Computed values

| crystal | symmetry | case | method | remark | result |
|---|---|---|---|---|---|
| Ca$_4$Pt$_4$Si$_3$Ge | R3, #146 | - | DFT (r2SCAN) | - | calculated band gap 0.00 eV |
| V$_4$Al$_5$ | I4/mmm, #139 | (001) surface, 7.1 Å thick film | DFT (LDA) | - | density of states within about 0.2 eV of the Fermi level 0.830 states/eV per atom |
| Mg$_2$Pb$_2$SnS$_5$ | R3m, #160 | (11$\bar{2}$0) surface, 5.9 Å thick film | HISS | - | ionization energy 5.09 eV |
| Cs$_2$V$_5$O$_{13}$ | I4mm, #107 | point defect Va$_{O}^{0}$ (site 1 of 4), cell size N$_{atoms}$ = 40 | DFT (r2SCAN) | - | calculated widest gap near the Fermi level 1.697 eV; calculated gap between filled and empty levels 0.000 eV |
| KZnB3O6 | P-1 | bismuth-for-zinc substitution (Bi_Zn), 1/4 substitution | DFT (r2SCAN) | - | substitution energy 2.83 eV |
| NaHgSe | C2/m, #12 | point defect Na$_{Hg}^{0}$, 24-atom simulation cell, with respect to the elemental phases | TM | doubtful: it includes the strain energy of another functional's geometry | defect formation energy -0.20 eV |
| NaCrF$_6$ | Fm$\bar{3}$m, #225 | (001) surface, 4.1 Å thick film | DFT (r2SCAN) | doubtful: the reference from which the result counts may be unsound | surface energy 0.05 J/m2 |
| MgRuO$_4$ | P2$_1$/c, #14 | (001) surface, 5.0 Å thick film | HSE12s | - | calculated smallest direct gap 1.630 eV |
| Hf$_2$PtS$_3$Se$_3$ | - | point defect V$_{S}^{0}$ (site 2 of 3) in a sheet, cell size N$_{atoms}$ = 27 | DFT (r2SCAN) | - | electron affinity 5.57 eV |
| NbTi$_2$SnS$_8$ | C2, #5 | - | DFT (r2SCAN) | - | density of states within about 0.4 eV of the Fermi level 0.330 states/eV per atom |
| lautite (CuAsS) | Pnma, #62 | point defect Pb$_{As}$, 1 out of 16 | TM | doubtful: it includes the strain energy of another functional's geometry | substitution energy 0.17 eV |
| La$_2$Rh$_2$Pd | P4/mbm, #127 | (101) surface, 3.4 Å thick film | r2SCAN+SOC | doubtful: it includes the strain energy of another functional's geometry | surface energy 0.97 J/m2 |